Simulation summary

Crystal & Space group & Theory & Average volume per atom [A^3/atom] \\
\hline
V2AlC MAX phase & P63/mmc & LDA & 11.5 \\
Sc2RuAl & Fm-3m & PET-OMAD-S (machine-learned potential) & 17.2 \\